compound; symmetry; system; theory; remark; result
Gd2Rh3Al; R-3m, #166; -; GGA-PBEsol; -; magnetic moment 2.35 μ_B/atom
CsPbI3 (caesium lead triiodide); Cmcm, #63; -; HSE06@PBE; -; computed minimum direct band gap 3.045 eV
BaLaFeTaO6; I-4, #82; uniaxial [100] strain of -1.6%; GGA-PBEsol; -; "lattice parameter c 8.195 angstrom; crystal density 7.878 g/cc; avg. NN distance rNN 2.116 angstrom; minimum first-shell distance around O 1.988 angstrom; maximum first-shell O–neighbour separation r_max 2.102 angstrom; strain averaged over the two transverse directions 0.504 %"
C18H10Cl2O2Se2; P-1, #2; -; rVV10; doubtful; electron effective mass 5.25 mₑ
Ti3Te4; R-3; -; GGA-PBEsol; -; bulk elastic modulus 33 GPa
VZrCN; R3m, #160; uniaxial [0001] strain of +1%; r²SCAN; -; average volume per atom 10.7 Å3/atom
Sc2Zn; I4/mmm, #139; -; vdW-DF3-opt2; doubtful: it includes the strain energy of another functional's geometry; formation energy per atom -0.23 eV atom⁻¹
Hf3NbO8; Cmmm, #65; -; r²SCAN; -; average volume per atom 10.7 Å3/atom